| formula | case | theory | remark | result |
|---|---|---|---|---|
| GaAs(110) passivated with one OH group on every outermost Ga and one H atom on every outermost As | band of the Ga-O stretch of O bonded to Ga and Mo (mixed with the skeletal bend at Mo bonded to Cl and three O; one mode per cell) at the reacting site after the step O-H* + MoO2Cl2 → O-MoO2Cl* + HCl, cell area 1.4 nm² | PBEsol | the product may have lower forms | average interatomic distance in the bonds that stretch 1.893 Å |
| hydroxylated (101) face of α-cristobalite SiO<sub>2</sub> with 4.9 OH nm⁻² present as single silanols | band of the Si-O stretch of OH bonded to Hf and Si (one mode per cell) at the reacting site before the step O-HfCl3* + H2S → O-HfCl2(SH)* + HCl (earlier: HfCl4 binds at O-H and loses Cl as HCl), cell area 1.6 nm² | PBEsol | - | average interatomic distance in the bonds that stretch 1.685 Å |
| β-Si<sub>3</sub>N<sub>4</sub>(0001) functionalized with NH<sub>2</sub> at 6.0/nm² and NH at 6.0/nm² | band of the antisymmetric N-H stretch of hydrogen-bonded NH2 bonded to Ru and Si (one mode per cell) at the reacting site after the step Ru(dmbd)(CO)3 → Ru(dmbd)(CO)2* + CO (dmbd = 2,3-dimethylbutadiene), cell area 1.5 nm² | rev-vdW-DF2 | the product may have lower forms | average interatomic distance in the bonds that stretch 1.029 Å |
| clean Si(111)-2×2 with adatoms | band of the symmetric Si-Cl stretch of Cl bonded to Si (mixed with the Si-Si stretch of SiH bonded to two Cl and Si; one mode per cell) at the reacting site after the step SiH2Cl2(g) → SiHCl2* + H* (at an adatom and the nearest rest atom (bare Si and bare Si)), 1.5 nm² cell | r2SCAN+rVV10 | the product may have lower forms | average interatomic distance in the bonds that stretch 2.055 Å; Cartesian force constant of the bonded pair projected onto the bond axis 14.6 eV/Å²; relative contribution of the named vibration to the band 60 % |
| amorphous InGaZnO<sub>4</sub> surface with 6.9 OH groups per nm² | band of the O-H stretch of OH bonded to Ga and Mo (one mode per cell) at the reacting site after the step O-H* + MoO2Cl2 → O-MoO2Cl* + HCl, cell area 1.2 nm² | r2SCAN+rVV10 | one small patch, and a learned potential made the glass; the product may have lower forms | average interatomic distance in the bonds that stretch 0.963 Å; Cartesian force constant of the bonded pair projected onto the bond axis 49.2 eV/Å² |
| bare Ru(0001) surface | band of the C-C stretch of CH bonded to two C and Ru (mixed with the skeletal bend at Ru bonded to two C and 9 Ru; the 2nd highest in wavenumber of 3 such; one mode per cell) at the reacting site before the step C5H5* → C5H4* + H* (earlier: Cp is adsorbed alone), cell area 1.0 nm² | r2SCAN+rVV10 | - | average interatomic distance in the bonds that stretch 1.460 Å; Cartesian force constant of the bonded pair projected onto the bond axis 22.3 eV/Å²; relative contribution of the named vibration to the band 59 % |
| clean p(2×2)-reconstructed Ge(100) surface with asymmetric dimers | band of the Mo-Ge stretch of Ge bonded to three Ge and Mo (mixed with the motion of the slab's own bonds; one mode per cell) at the reacting site after the step MoO2Cl* → MoO2* + Cl* (earlier: MoO2Cl2 dissociates at its bond to Cl), cell area 1.3 nm² | rev-vdW-DF2 | the product may have lower forms | average interatomic distance in the bonds that stretch 2.447 Å |
| TiN(111), with a full layer of O in the places of the next N, and H on one O in three | band of the symmetric C-H stretch of CH3 bonded to Si (3 modes per cell) at the reacting site after the step O-H* + SiMe3(NMe2) → O-SiMe3* + HNMe2, 0.9 nm² cell | r2SCAN+rVV10 | an idealized termination; the product may have lower forms | average interatomic distance in the bonds that stretch 1.094 Å; Cartesian force constant of the bonded pair projected onto the bond axis 30.0 eV/Å² |
| (0001)-oriented α-Al<sub>2</sub>O<sub>3</sub> with a hydroxylated surface (15.3 bridging OH sites/nm²) | band of the Mo-O stretch of O bonded to Al and Mo (one mode per cell) at the reacting site after the step O-MoCl4* + H2O → O-MoCl3(OH)* + HCl (earlier: MoCl5 binds at O-H and loses Cl as HCl), cell area 1.4 nm² | r2SCAN+rVV10 | the product may have lower forms | average interatomic distance in the bonds that stretch 1.733 Å; Cartesian force constant of the bonded pair projected onto the bond axis 38.5 eV/Å² |